Calculated properties

Formula & Symmetry & System & Theory & Remark & Result & measured \\
\hline
a free-standing (110) film of 10 cation layers cut from rock salt (Fm-3m) AlN & - & 2×2 cell, with 5 H2O taken up on each face per 46 Å² cell & r2SCAN+rVV10 & this method missed its lab check & surface energy (mean of both faces, relative to the crystal and free H2O at 0 K) -2.7 J/m2; energy change from the bare film (per H2O taken up, negative if favorable) -3.753 eV & - \\
substrate-free film of 8 cation planes cut parallel to (100) from a halite-type ZnO crystal (Fm-3m) & - & 2×2 cell, with 2 H2O taken up on each face per 36 Å² cell & r2SCAN on r2SCAN+rVV10 geometries & the same calculation in r2SCAN+rVV10 missed its lab check & surface energy (mean of both faces, relative to the crystal and free H2O at 0 K) 0.2 J/m2; energy change from the bare film (per H2O taken up, negative if favorable) -0.666 eV & - \\
GaN (110) slab, free-standing, with 10 cation monolayers, taken from bulk zinc blende (F-43m) GaN & - & indexed on a 4.5 × 4.5 × 4.5 Å cell, 2×2 cell, with 3 HF taken up on each face per 57 Å² cell & r2SCAN on r2SCAN+rVV10 geometries & not checked against measurements & surface energy (mean of both faces, relative to the crystal and free HF at 0 K) -0.2 J/m2; energy relative to the bulk wurtzite (P63mc) phase and free HF at 0 K -14.7 meV per cation; energy of the crystal that it was cut from relative to the bulk wurtzite (P63mc) phase 13.8 meV per cation; energy change from the bare film (per HF taken up, negative if favorable) -2.609 eV & - \\
W(701) & No. 229 & unreconstructed, vicinal to (100) & LDA on rescaled PBEsol geometries & not checked against measurements & surface energy 4.4 J/m2 & W (Im-3m): mean surface energy 2.8 J/m² (crystal-vapor) \\
free-standing brookite TiO2 nanosheet with (111) faces and 4 cation layers & - & indexed on a 9.2 × 5.4 × 5.1 Å cell, with 7 H2O taken up on each face per 74 Å² cell & LDA on r2SCAN+rVV10 geometries & the same calculation in r2SCAN+rVV10 missed its lab check & surface energy (mean of both faces, relative to the crystal and free H2O at 0 K) -0.9 J/m2; energy change from the bare film (per H2O taken up, negative if favorable) -1.313 eV & - \\
vacuum-separated Hf0.5Zr0.5O2 (101) slab containing 6 cation planes and constructed from the tetragonal structure (space group P42/nmc) & - & indexed on a 3.6 × 3.6 × 5.2 Å cell, Hf and Zr in alternate planes, 1×2 cell, bare & LDA on r2SCAN+rVV10 geometries & not checked against measurements; it may have no barrier to the lower form; only metastable & surface energy (mean of both faces) 1.4 J/m2; energy relative to the bulk monoclinic (P21/c) phase 418.3 meV per cation; magnitude of the difference between its faces' vacuum levels 0.03 eV & - \\
Ni(331) & No. 225 & unreconstructed, vicinal to (111) & LDA on rescaled PBEsol geometries & not checked against measurements & surface energy 2.9 J/m2 & Ni (Fm-3m): mean surface energy 2.28 J/m² \\
free-standing ZrO2 slab (parent phase: polar orthorhombic Pca21, orientation: (011), cation layers: 6) & - & polar axis c, with 3 H2O taken up on each face and 1 × (H⁺ taken off on the positive face and H⁺ added on the negative face) per 38 Å² cell & r2SCAN+rVV10 & not checked against measurements & surface energy (mean of both faces, relative to the crystal and free H2O at 0 K) -0.1 J/m2; energy relative to the bulk monoclinic (P21/c) phase and free H2O at 0 K -9.9 meV per cation & - \\
WSi2 & - & (4 3 -1) surface plane, C11b structure, unreconstructed, vicinal to (110), second lowest-energy edge termination in PBEsol at midway chemical potentials, whose least coordinated atom is Si with 5 neighbours, with 1 more Si atom per period than the crystal and its terraces would have & LDA on rescaled PBEsol geometries & not checked against measurements & surface energy (chemical potentials midway between the pure elements' limits) 2.7 J/m2 & - \\
theta-Al2O3 (001) slab model (space group C2/m, 6 cation layers, no substrate) & - & indexed on a 11.8 × 2.9 × 5.6 Å cell, bare & LDA on r2SCAN+rVV10 geometries & not checked against measurements & surface energy (mean of both faces) 2.2 J/m2; energy relative to the bulk α (corundum, R-3c) phase 514.7 meV per cation & - \\
c-CeO2(100) (fluorite, Fm-3m, free-standing slab, 6 cation layers) & - & with 1 × (O replaced by 2 Cl) on each face per 29 Å² cell & PBEsol on r2SCAN+rVV10 geometries & not checked against measurements & surface energy (mean of both faces, relative to the crystal and free HCl and H2O at 0 K) 0.5 J/m2; energy relative to the bulk cubic (fluorite, Fm-3m) phase and free HCl and H2O at 0 K 167.2 meV per cation; energy change from the bare film (per O replaced by 2 Cl, taking up HCl and giving off H2O, negative if favorable) -2.009 eV; magnitude of the difference between its faces' vacuum levels 0.00 eV & - \\
TiN(243) & No. 225 & unreconstructed, vicinal to Ti-ended (111), lowest-energy edge termination in PBEsol at midway chemical potentials, whose least coordinated atom is Ti with 3 neighbours, with 1 more N atom per period than the crystal and its terraces would have & PBEsol & not checked against measurements & surface energy (chemical potentials midway between the pure elements' limits) 3.4 J/m2 & - \\